Calculated properties

HfTa2WSi2 in Fmm2 by DFT (r2SCAN) => density of states N(E) averaged over approximately E_F ± 0.4 eV 0.563 states/eV per atom, Voigt–Reuss–Hill shear modulus 119.0 GPa, VRH-averaged elastic modulus E 302.2 GPa, Hill-averaged Poisson ratio 0.270, polycrystalline longitudinal elastic wave velocity v_l 5.305 km/s, isotropic aggregate V_S 2.980 km/s
CrIrAl2 in Fm-3m, neutral Cr_Ir, periodic cell with 32 atoms by hybrid DFT (HSE06) => density of states N(E) averaged over approximately E_F ± 0.4 eV 0.159 states/eV per atom, spin polarisation near the Fermi level -2.20 %, net spin magnetisation per cell 26.3 Bohr magnetons, largest single-site spin moment (m_max) 3.397 Bohr magnetons
Sr3YPd8 in Cm by rev-vdW-DF2 => density of states N(E) averaged over approximately E_F ± 0.4 eV 0.541 states/eV per atom
MnP-type platinum monosilicide, Pb_Si, 25% Pb doping by hybrid DFT (HSE06) => density of states N(E) averaged over approximately E_F ± 0.4 eV 0.238 states/eV per atom
Fe5Pt4Ni4 in P-1, Mo_Fe (next to 4 Fe, 3 Ni and 5 Pt), 1 out of 10 by optB88-vdW (remark: doubtful) => density of states N(E) averaged over approximately E_F ± 0.4 eV 1.079 states/eV per atom, spin polarisation near the Fermi level -38.61 %, net spin magnetisation per cell 29.49 Bohr magnetons, largest single-site spin moment (m_max) 2.765 Bohr magnetons
Sc2CoAl3 in P63/mmc, neutral Al_Co, periodic cell with 36 atoms by DFT (r2SCAN) => density of states N(E) averaged over approximately E_F ± 0.4 eV 0.645 states/eV per atom
Sc5Bi3S in P63/mcm by rMS-RPBEl => density of states N(E) averaged over approximately E_F ± 0.4 eV 0.761 states/eV per atom
Sc4S3 in Cmmm, neutral Vac_Sc (4-fold site), periodic cell with 28 atoms by r2SCAN+D3(BJ) => density of states N(E) averaged over approximately E_F ± 0.4 eV 0.514 states/eV per atom
TiTaC2 in I41/amd by optB88-vdW => density of states N(E) averaged over approximately E_F ± 0.4 eV 0.291 states/eV per atom
Hf4InGaN2 in P-6m2, As_N, 1 out of 8 by DFT (r2SCAN) => density of states N(E) averaged over approximately E_F ± 0.4 eV 0.324 states/eV per atom
TaSn2SSe5 in P3m1, neutral S-on-Se antisite (site 5 of 5), 36-atom cell by AM05 => density of states N(E) averaged over approximately E_F ± 0.4 eV 0.251 states/eV per atom
La2Ni4InGa3 in P-4m2, neutral Ni_Ga (4-fold site), periodic cell with 30 atoms by DFT-PBEsol => density of states N(E) averaged over approximately E_F ± 0.4 eV 0.774 states/eV per atom
YPtAg2 in I4/mmm, In_Ag, 1 out of 18 by WC => density of states N(E) averaged over approximately E_F ± 0.4 eV 0.313 states/eV per atom
CdSe in Fm-3m, Ta substituting for Cd, 1 in 27 by DFT-PBEsol => density of states N(E) averaged over approximately E_F ± 0.4 eV 0.209 states/eV per atom
TiAl3-type TaPd3, Sc_Ta, 20% Sc doping by r2SCAN+SOC => density of states N(E) averaged over approximately E_F ± 0.4 eV 0.373 states/eV per atom
hP12-WB2 in P63/mmc, Co substituting for W, 1 in 16 by optB86b-vdW => density of states N(E) averaged over approximately E_F ± 0.4 eV 0.298 states/eV per atom
Hf5Zr2C7 in I4/mmm by DFT (r2SCAN) => density of states N(E) averaged over approximately E_F ± 0.4 eV 0.129 states/eV per atom
Co2NiCuAl4 in P4mm, Ir_Co (site 2 of 2), 1 out of 8 by DFT-PBEsol => density of states N(E) averaged over approximately E_F ± 0.4 eV 0.384 states/eV per atom, spin polarisation near the Fermi level 2.38 %, net spin magnetisation per cell 0.349 Bohr magnetons, largest single-site spin moment (m_max) 0.198 Bohr magnetons
L1₁-ordered PtCu, Au_Pt, 1 out of 16 by hybrid DFT (HSE06) => density of states N(E) averaged over approximately E_F ± 0.4 eV 0.339 states/eV per atom
CaCu3Ir4O12 in Im-3, Ag_Cu, 1 out of 6 by hybrid DFT (HSE06) => density of states N(E) averaged over approximately E_F ± 0.4 eV 0.308 states/eV per atom
Sc2Ga5Al in Pbam, neutral Sc vacancy, 32-atom cell by DFT-PBEsol => density of states N(E) averaged over approximately E_F ± 0.4 eV 0.364 states/eV per atom
Sc2ZrO in Cmmm, neutral Vac_O, periodic cell with 36 atoms by HISS => density of states N(E) averaged over approximately E_F ± 0.4 eV 0.597 states/eV per atom
ZrTiTe3 in P-1, Br substituting for Te (4-fold site), 1 in 18 by AM05 => density of states N(E) averaged over approximately E_F ± 0.4 eV 0.765 states/eV per atom
Y4Ru3Rh in P4/mmm, neutral Rh_Ru (site 1 of 3), periodic cell with 32 atoms by DFT-PBEsol => density of states N(E) averaged over approximately E_F ± 0.4 eV 0.654 states/eV per atom